Computed values

compound & symmetry & system & theory & remark & result \\
\hline
zincblende InSb & F-43m & Sb$_{\mathrm{In}}$ defect & r²SCAN+rVV10 with HSE06 band edges & further charges may be stable & E$_{ZPL}$ (electron capture, initial charge +2) 0.21 eV; lattice relaxation energy for electron capture by the +2 charge state 0.12 eV; mean phonon energy E$_{ph}$ for capture of an electron by the +2 charge state 16 meV; lower-bound Huang-Rhys factor for capture of an electron by the defect with charge +2 7.7; classical NMP barrier (e⁻ capture, initial charge state +2) 0.01 eV \\
L10 FePt & - & isolated Ti impurity & DFT (r2SCAN) & it replaces Fe; with a chemical potential of -0.43 eV for the replaced atom & heat of solution ΔH$_{sol}$ from the pure element -2.22 eV \\
Ca$_{2}$TiO$_{4}$ & Pnma & N$_{\mathrm{O}}$ defect, 4c (0.05, 0.25, 0.72) & r²SCAN with HSE06 band edges & further charges may be stable & free-to-bound emission linewidth at room temperature (electron capture in charge state 0) 0.66 eV \\
(1 1 0)-oriented CrF$_{4}$ surface & C2/c & F termination above F, F, F, F and F & r²SCAN+U+rVV10 & - & outward displacement of the outermost F atoms relative to the slab centre 0.02 Å \\